DFT results

According to PBEsol on r2SCAN geometries, the recoil ejection of SiF from the surface of Si(111):Cl (1 Cl per top Si) after Cl → F exchange at 7.8 sites/nm² (1.15 nm² cell, 0 K, initial velocity along the outward normal given to the whole SiF unit, which is anchored by 3 Si-Si bonds and whose Si sits 1.61 Å below the top atom) (remark: the same calculation in r2SCAN missed its lab check on differences between elements' cohesive energies) has a neutral SiF removal energy at frozen geometry of 5.89 eV.